Simulation summary

r2SCAN+U+rVV10 gives Cu2TlO4 (I41/a) a heat of formation of -0.78 eV per atom.
r2SCAN meta-GGA predicts that LaMo2Si2C (P4/mmm) has a compression modulus of 174 GPa.
r2SCAN meta-GGA predicts that Nb2YC3 (P63/mmc) has a net spin moment of 0.00 Bohr magnetons per atom.
r2SCAN+rVV10 gives Sn3CaNaGeAs4 (Pm) an elongation of the Wulff shape of 1, an ECS flatness of 1.25, a mean surface energy of the equilibrium morphology of 0.57 J m⁻², a 5 nm particle formation energy of -0.331 eV per atom and a degree of sphericity of the equilibrium crystal habit of 0.87.
r2SCAN meta-GGA predicts that Mo3N2 (10-15) (P63/mmc) has a WF of 4.12 eV.
r2SCAN meta-GGA predicts that Zr2AlGe2Sb (Cmcm) has a compression modulus of 107 GPa.
r2SCAN meta-GGA predicts that Sn4PtIr3 (P21/c) has a net spin moment of 0.00 Bohr magnetons per atom.
r2SCAN meta-GGA gives CuRe3Mo4Hf4 (P3m1) a calculated E_gap of 0.00 eV.